{"formula": "amorphous 2:1:3 indium-gallium-zinc oxide", "case": "In atom (neighbours O at 2.10, 2.16, 2.16, 2.45 and 2.47 Å; H at 1.83 Å; nearest metal Zn at 3.03 Å; 1.83 Å from the defect) at an O vacancy holding two H (charge 0; as two H on metals; the missing O was bonded to 4 In; nearest metals In at 2.2 Å, In at 2.3 Å, In at 2.4 Å, In at 2.8 Å and Zn at 3.0 Å)", "xc": "r2SCAN ΔSCF", "remark": "not checked against measurements; a learned potential made the glass", "EB(In 3d) − ⟨EB(In 3d, defect-free film)⟩ [eV]": -0.11}
{"formula": "hydroxylated m-HfO2(-111) slab with 2.3 singly coordinated and 2.3 bridge-bonded OH groups per nm² of surface", "case": "surface Hf atom (bonded to 7 O; 1.8 Å below the adsorbate-free surface's top heavy atom) beside intact adsorbed AlMeCl2, coverage 0.76 per nm²", "xc": "HSE06 ΔSCF on r2SCAN+rVV10 geometries", "remark": "its lab check passed, but had no case like this; a bond of the surface opens; less sure for a transition metal in a compound", "Hf 4f7/2 binding energy shift relative to the substrate peak [eV]": 0.16}
{"formula": "magnesium monoxide", "case": "Na at the Mg position paired with a vacant Mg site (NaMg–VMg), charge 0, spin 3/2, about Cs symmetry, nucleus: O with 6 Mg at 2.07 to 2.14 Å, 2.8 Å from the atom with the most spin", "xc": "r2SCAN on HSE06 geometries", "remark": "in a test radical the isotropic part was over 25% off the all-electron value", "Fermi contact hyperfine coupling a_iso of ¹⁷O [MHz]": -3.23, "uniaxial hyperfine constant b of the oxygen-17 nucleus (A∥ = a + 2b) [MHz]": -3.93}
{"formula": "wurtzite AlN(0001) capacitor with short-circuited Pt(111) electrodes", "case": "8 cation planes thick, fcc Pt strained to fit the film, single domain, with 1/3 F added for each outermost cation at its top interface, polarized toward the top interface, at the interface that the polarization points away from", "xc": "r2SCAN+rVV10", "remark": "not checked against measurements; an electrode reconstructed", "number of contacts from film N to electrode Pt, normalized by interface area [per nm²]": 12.0, "shortest N(film)–Pt(electrode) distance [Å]": 2.16, "mean contact distance between the film's nitrogen and the electrode's platinum atoms [Å]": 2.17, "number of contacts from film Al to electrode Pt, normalized by interface area [per nm²]": 28.0, "shortest Al(film)–Pt(electrode) distance [Å]": 2.78, "mean contact distance between the film's aluminum and the electrode's platinum atoms [Å]": 3.00}
{"formula": "pristine (111) facet of Al", "case": "ordered monolayer of the phosphonic acid C4H11O3P (R-PO(OH)2 → RPO3H* + ½ H2, R = butyl), 4.84 molecules per nm², 1 per cell", "xc": "BEEF-vdW on rev-vdW-DF2 geometries", "remark": "not checked against measurements", "work function Φ of the uncoated substrate [eV]": 4.32}
{"formula": "BAs:Ge (F-43m, N_Ge = 5.7×10²⁰ cm⁻³, 1.56% of B sites)", "case": "periodic array of neutral dopants, at the undoped r2SCAN lattice, no spin-orbit coupling", "xc": "LAK on r2SCAN geometries", "remark": "not checked against measurements", "Fermi energy measured from the bottom of the conduction band in the dopant-free host with as many added electrons and a uniform neutralizing background [eV]": 0.192}
{"formula": "GaN(0001) with NH2 on three of every four top Ga atoms and NH3 on the fourth, with adsorbed HCOOH", "case": "coverage 0.95 per nm², intact", "xc": "r2SCAN+rVV10", "remark": "the slab has an unscreened polarization field; at best metastable, as a reacted form is lower in r2SCAN+rVV10", "q_ads (Bader, net) [e]": -0.09, "vacuum level shift upon adsorption [eV]": 0.22}
{"formula": "Ge-Ge bond cleavage in Ge(GeH3)(OH)2-GeH3 (a cluster model of germanium) by HF2⁻ in aqueous solution", "case": "2 further explicit waters, etchant at 1 mol/L, direct path with no adduct", "xc": "ωB97M-V/SMD//B3LYP-D4", "remark": "this method missed its lab check; the change with temperature is unreliable; ωB97M-V's barriers for Ge and SiGe are far above those from measured etch rates", "activation free energy at 80 °C (largest rise from the reactants or any earlier minimum) [kJ/mol]": 134.7, "log10 of the reaction rate per bond in 1/s from the Eyring equation at 80 °C with 1 M etchant": -7.1}